Compound & Case & Functional & Remark & ΔG° at 25 °C [kJ mol⁻¹] \\
\hline
the aqueous conversion of [TaOCl(OH)3(H2O)]⁻ (distorted octahedral, singlet) to [TaCl(OH)5]⁻ (octahedral, singlet) & balanced by liquid water & ωB97M-V/SMD//B3LYP-D4 with no outer waters & not checked against measurements & -0.3 \\
aqueous conversion of [Ce(C2H3O2)(OH)(H2O)5]⁺ (distorted dodecahedral, doublet, ligand bound by 2 carboxyl O) to [Ce(C2H3O2)(OH)(H2O)3]⁺ (pentagonal pyramidal, doublet, ligand bound by 2 carboxyl O) & balanced by liquid water; ligand, in any protonation state: acetate & PBE0-D3(BJ)/SMD//B3LYP-D4 with no outer waters & not checked against measurements & -8.8 \\
aqueous conversion of [Sn(NH2OH)(OH)4(H2O)] (distorted octahedral, singlet, ligand bound by 1 amine N, protonated at O on N) to [Sn(NH2OH)(OH)4] (trigonal bipyramidal, singlet, ligand bound by 1 amine N, protonated at O on N) & balanced by liquid water; ligand, in any protonation state: hydroxylamine & ωB97M-V/SMD//B3LYP-D4 with no outer waters & not checked against measurements & 9.0 \\
aqueous conversion of [Zn(NO3)(H2O)5]⁺ (octahedral, singlet, ligand bound by 1 O) to [Zn(NO3)(H2O)4]⁺ (trigonal bipyramidal, singlet, ligand bound by 1 O) & balanced by liquid water; ligand, in any protonation state: nitrate & ωB97M-V/SMD//B3LYP-D4 with no outer waters & not checked against measurements & 10.2 \\
aqueous conversion of [Mn(C3H2O4)(H2O)4] (octahedral, sextet, ligand bound by 2 carboxyl O) to [Mn(C3H2O4)(H2O)3] (trigonal bipyramidal, sextet, ligand bound by 2 carboxyl O) & balanced by liquid water; ligand, in any protonation state: malonate & PBE0-D3(BJ)/SMD//B3LYP-D4 with no outer waters & not checked against measurements & 4.2 \\
aqueous conversion of [MnCl2(H2O)4] (octahedral, sextet) to [MnCl2(H2O)2] (tetrahedral, sextet) & balanced by liquid water & ωB97M-V/SMD//B3LYP-D4 with no outer waters & not checked against measurements & 5.5 \\
aqueous conversion of [As(C6H4O2)(OH)4]⁻ (octahedral, singlet, ligand bound by 2 phenolic O) to [AsO2(C6H4O2)]⁻ (tetrahedral, singlet, ligand bound by 2 phenolic O) & balanced by liquid water; ligand, in any protonation state: catecholate & r²SCAN-D4/SMD//B3LYP-D4 with no outer waters & not checked against measurements & 22.4 \\
aqueous conversion of [Co(HO2)3(H2O)3]⁻ (octahedral, quartet, ligand bound by 3 O, protonated at O ×3) to [Co(HO2)3(H2O)2]⁻ (trigonal bipyramidal, quartet, ligand bound by 3 O, protonated at O ×3) & balanced by liquid water; ligand, in any protonation state: peroxide & ωB97M-V/SMD//B3LYP-D4 with no outer waters & not checked against measurements & -11.3 \\
the aqueous conversion of [Cu(C6H6O7)(H2O)3] (octahedral, doublet, ligand bound by 1 alcohol OH and 2 carboxyl O, protonated at carboxyl O and coordinated alcohol O) to [Cu(C6H6O7)(H2O)2] (square pyramidal, doublet, ligand bound by 1 alcohol OH and 2 carboxyl O, protonated at carboxyl O and coordinated alcohol O) & balanced by liquid water; ligand, in any protonation state: citrate & ωB97M-V/SMD//B3LYP-D4 with 12 explicit outer waters and a learned potential's vibrations & not checked against measurements; unsure by about 10 kJ/mol & 3.0 \\
aqueous conversion of [Al(C6H4NO2)(H2O)4]²⁺ (octahedral, singlet, ligand bound by 1 carboxyl O and 1 ring N) to [Al(C6H5NO2)(OH)(H2O)4]²⁺ (octahedral, singlet, ligand bound by 1 carboxyl O, protonated at ring N) & balanced by liquid water; ligand, in any protonation state: picolinate & ωB97M-V/SMD//B3LYP-D4 with no outer waters & not checked against measurements & 21.9 \\
the aqueous conversion of [Zn(C2H3N4)(H2O)5]⁺ (octahedral, singlet, ligand bound by 1 ring N) to [Zn(C2H4N4)(OH)(H2O)3]⁺ (trigonal bipyramidal, singlet, ligand bound by 1 ring N, protonated at ring N) & balanced by liquid water; ligand, in any protonation state: 3-amino-1,2,4-triazole & ωB97M-V/SMD//B3LYP-D4 with 12 explicit outer waters and a learned potential's vibrations & not checked against measurements; unsure by about 10 kJ/mol & 5.0 \\
aqueous conversion of [Ti(C2H4NO2)2(OH)2] (distorted octahedral, singlet, ligand bound by 2 amine N and 2 carboxyl O) to [TiO(C2H4NO2)(C2H5NO2)(OH)] (trigonal bipyramidal, singlet, ligand bound by 1 amine N and 2 carboxyl O, protonated at amine N) & balanced by liquid water; ligand, in any protonation state: glycinate & PBE0-D3(BJ)/SMD//B3LYP-D4 with no outer waters & not checked against measurements & 13.5 \\
aqueous conversion of [La(HO2)3(H2O)3] (roughly tricapped trigonal prismatic, singlet, ligand bound by 3 O and 3 OH, protonated at coordinated O ×3) to [La(HO2)3(H2O)2] (square antiprismatic, singlet, ligand bound by 3 O and 3 OH, protonated at coordinated O ×3) & balanced by liquid water; ligand, in any protonation state: peroxide & PBE0-D3(BJ)/SMD//B3LYP-D4 with no outer waters & not checked against measurements & -1.7 \\
aqueous conversion of [CeF5(H2O)2]⁻ (pentagonal bipyramidal, singlet) to [CeF5]⁻ (trigonal bipyramidal, singlet) & balanced by liquid water & ωB97M-V/SMD//B3LYP-D4 with no outer waters & not checked against measurements & 0.0 \\
aqueous conversion of [Pb(OH)2(H2O)2] (distorted seesaw, singlet) to [Pb(OH)2(H2O)] (trigonal pyramidal, singlet) & balanced by liquid water & ωB97M-V/SMD//B3LYP-D4 with no outer waters & not checked against measurements & -6.3 \\
aqueous conversion of [Ga(C2H4NO2)(H2O)4]²⁺ (octahedral, singlet, ligand bound by 1 amine N and 1 carboxyl O) to [Ga(C2H5NO2)(OH)(H2O)3]²⁺ (octahedral, singlet, ligand bound by 1 amine N and 1 carboxyl O, protonated at carboxyl O) & balanced by liquid water; ligand, in any protonation state: glycinate & r²SCAN-D4/SMD//B3LYP-D4 with no outer waters & not checked against measurements & 21.9 \\
aqueous conversion of [Co(C2H3O2)(H2O)5]²⁺ (octahedral, singlet, ligand bound by 1 carboxyl O) to [Co(C2H3O2)(H2O)4]²⁺ (octahedral, singlet, ligand bound by 2 carboxyl O) & balanced by liquid water; ligand, in any protonation state: acetate & r²SCAN-D4/SMD//B3LYP-D4 with no outer waters & not checked against measurements & 11.7 \\
the aqueous conversion of [Zn(HO2)(H2O)5]⁺ (octahedral, singlet, ligand bound by 1 O, protonated at O) to [Zn(H2O2)(OH)(H2O)4]⁺ (octahedral, singlet, ligand bound by 1 OH, protonated at O and coordinated O) & balanced by liquid water; ligand, in any protonation state: peroxide & ωB97M-V/SMD//B3LYP-D4 with 12 explicit outer waters and a learned potential's vibrations & not checked against measurements; unsure by about 10 kJ/mol & 9.0 \\
aqueous conversion of [CoCl(OH)(H2O)4]⁺ (octahedral, singlet) to [CoCl(OH)(H2O)3]⁺ (trigonal bipyramidal, quintet) & balanced by liquid water & ωB97M-V/SMD//B3LYP-D4 with no outer waters & not checked against measurements; a closed shell was kept, though an open one is lower; a species may have a lower form & 14.9 \\
the aqueous conversion of [Sc(OH)2(H2O)4]⁺ (octahedral, singlet) to [Sc(OH)2(H2O)3]⁺ (trigonal bipyramidal, singlet) & balanced by liquid water & PBE0-D3(BJ)/SMD//B3LYP-D4 with no outer waters & not checked against measurements; a structure keeps a stray imaginary mode & 8.1 \\
aqueous conversion of [Hg(OH)2(H2O)] (T-shaped, singlet) to [Hg(OH)2] (linear, singlet) & balanced by liquid water & r²SCAN-D4/SMD//B3LYP-D4 with no outer waters & not checked against measurements & -6.7 \\
aqueous conversion of [Ru(C6H6O7)(H2O)4]⁺ (octahedral, doublet, ligand bound by 1 alcohol O and 1 carboxyl O, protonated at carboxyl O ×2) to [Ru(C6H6O7)(H2O)3]⁺ (octahedral, doublet, ligand bound by 1 alcohol OH and 2 carboxyl O, protonated at carboxyl O and coordinated alcohol O) & balanced by liquid water; ligand, in any protonation state: citrate & r²SCAN-D4/SMD//B3LYP-D4 with no outer waters & not checked against measurements & -0.7 \\
aqueous conversion of [Co(NO2)(H2O)4]⁺ (distorted octahedral, quartet, ligand bound by 2 O) to [Co(NO2)(H2O)5]⁺ (octahedral, quartet, ligand bound by 1 N) & balanced by liquid water; ligand, in any protonation state: nitrite & ωB97M-V/SMD//B3LYP-D4 with no outer waters & not checked against measurements & 10.6 \\
aqueous conversion of [In(N2H5)(OH)(H2O)4]³⁺ (octahedral, singlet, ligand bound by 1 amine N, protonated at amine N) to [In(N2H4)(H2O)6]³⁺ (pentagonal bipyramidal, singlet, ligand bound by 1 amine N) & balanced by liquid water; ligand, in any protonation state: hydrazine & ωB97M-V/SMD//B3LYP-D4 with no outer waters & not checked against measurements & 12.2 \\